- K3CoF6 [P21/c]: r²SCAN+U formation energy -2.76 eV per atom
- potassium titanium chloride (KTiCl3) [Pnma, orthorhombic]: DFT (r2SCAN) density 2.49 g/cm³, energy above competing phases -7 meV/atom, cohesive energy 3.88 eV/atom
- chromium rhodium oxide (CrRh2O6) [P4_2/mnm, tetragonal]: DFT (r2SCAN) magnetic moment 0.01 μB per atom
- cobalt gold chloride (CoAu3Cl6) [C2/m, monoclinic]: r²SCAN+rVV10 density 6.79 g/cm³, energy above competing phases 36 meV/atom, cohesive energy 2.97 eV/atom
- Cs3AgTe2 [R-3c]: r²SCAN+rVV10 formation energy -0.97 eV per atom
- NaV2HSe2 [P4/mmm, tetragonal]: r²SCAN+rVV10 lead of parallel spins over the best other order -421 meV per magnetic atom
- cesium manganese selenide (Cs2MnSe4) [I-42d, tetragonal]: DFT (r2SCAN) magnetic moment 0.00 μB per atom
- calcium niobium vanadium oxide (CaNbVO6) [Cm, monoclinic]: DFT (r2SCAN) magnetic moment 0.00 μB per atom
- perovskite YTiO3 [Pnma]: r²SCAN+U formation energy -3.60 eV per atom
- ZnNi2WO6 [R3]: r²SCAN+U largest atomic moment 1.68 μB, magnetisation 0.00 T, lead of parallel spins over the best other order -15 meV per magnetic atom
- TiSi2O6 [P4_32_12, tetragonal]: r²SCANh volume 14.7 Å³ per atom
- Co-Au-Ga compound CoAu2Ga6 [I4/mmm, tetragonal]: DFT (r2SCAN) density 9.27 g/cm³, energy above competing phases 31 meV/atom, cohesive energy 3.36 eV/atom, states at Fermi level 0.41 per eV per atom
- protactinium iron phosphide (PaFe4P12) [Im-3, cubic]: DFT (r2SCAN) largest atomic moment 0.77 μB, magnetisation 0.05 T, lead of parallel spins over the best other order 4.6 meV per magnetic atom
- praseodymium rhenium silicide (PrRe4Si2) [Cmmm, orthorhombic]: DFT (PBE) (remark: 4f moments left out) magnetic moment 0.00 μB per atom
- TaVGeC [P63mc]: DFT (r2SCAN) magnetic moment 0.00 μB per atom
- Fe2MnGa [P4/mmm], double counting: fixed, kelvin: 600: PBEsol+DMFT at 600 K with a fixed double counting magnetic ions' share of the states at the poorer edge of the gap by DMFT, taken as 0 if there is no gap or a wide band sets it 0.0 %
- gadolinium nickel boride (Gd2Ni3B6) [Cmmm, orthorhombic]: DFT (r2SCAN) magnetic moment 1.35 μB per atom
- K2ScIO6 [Fm-3m, cubic]: DFT (PBE) density 4.37 g/cm³, energy above competing phases 17 meV/atom, cohesive energy 4.19 eV/atom
- AgAuTcI6 [R3]: r²SCAN+rVV10 density 6.52 g/cm³, energy above competing phases 28 meV/atom, cohesive energy 2.65 eV/atom
- K2BeSiS4 [C2, monoclinic]: DFT (r2SCAN) volume 24.4 Å³ per atom
- CsPbBi [C2221]: hybrid DFT (HSE06) calculated band gap 1.29 eV
- HP2O2F3 [P-1]: r²SCAN+D4 density 2.28 g/cm³, energy above competing phases 75 meV/atom
- europium cobalt nickel boride (EuCo2Ni2B4) [P-4, tetragonal]: DFT (PBE) volume 10.6 Å³ per atom
- sodium chromium sulfide (Na3CrS4) [I-43m, cubic]: DFT (r2SCAN) magnetic moment 0.12 μB per atom
- Si4B28O29S14 [P1, triclinic]: r²SCAN+rVV10 volume 12.4 Å³ per atom
- arsenic trioxide [Fdd2, orthorhombic]: r²SCAN+rVV10 calculated least direct gap 3.83 eV; vs experimental value: As2O3 (monoclinic, P21/c): band gap 4.0 eV
- CoSeS [P2_13, cubic]: DFT (PBE) largest atomic moment 0.84 μB, magnetisation 0.24 T, size of the spin polarisation at Fermi level 38 %, lead of parallel spins over the best other order 24 meV per magnetic atom
- RbBa2NiH5 [I4/mcm]: the learned potential PET-OMATPES, at its own relaxed structure and not DFT's volume in a learned potential, at its own relaxed structure 17.97 Å³ per atom, formation energy in a learned potential, at its own relaxed structures -0.451 eV per atom, energy above rivals in a learned potential, at its own relaxed structures 72 meV per atom
- lead mercury sulfide (Pb4HgS5) [Amm2, orthorhombic]: r²SCAN+rVV10 magnetic moment 0.00 μB per atom
- sodium cobalt oxide [Pna2_1, orthorhombic]: r²SCAN+rVV10 magnetic moment 0.00 μB per atom
- SnGeS2 [Pmc21]: r²SCAN+rVV10 formation energy -0.39 eV per atom
- rubidium barium iodide (RbBa2I5) [Cmcm, orthorhombic]: DFT (PBE) density 3.23 g/cm³, energy above competing phases 40 meV/atom, cohesive energy 3.11 eV/atom